compound	symmetry	case	theory	remark	²⁷Al nuclear quadrupole coupling constant (NQCC) [MHz]	net spin within the atom's Voronoi cell [electrons]
alpha-Al$_{2}$O$_{3}$	R$\bar{3}$c	Ge$_{Al}$ defect, charge -2, spin 1/2, about C3 symmetry, nucleus: Al with 6 O at 1.78 to 2.00 Å, 4.04 Å from the atom with the most spin, mean of 3 alike	r²SCAN on HSE06 geometries	this charge is never the stable one	-6.23	0.001